Computed values

At the GGA-PBEsol level, monoclinic TlTi5S8 (C2/m, no. 12) (-2.4% (001) biaxial strain) shows a volume of 17.3 Å³/atom.
According to MACE-MPA-0 (machine-learned potential), CrFeAs2 (P-3m1) (remark: doubtful: it relaxed to a cell whose proportions differ from the given one's by over 8%) has a volume of 15.1 Å³/atom.
According to PET-MAD-S 1.6 (machine-learned potential), rhombohedral InAl3P2As2 (R3m, no. 160) has a volume of 23.0 Å³/atom.
According to r²SCAN, trigonal In2AlP2As (P3m1, no. 156) has a volume of 24.8 Å³/atom.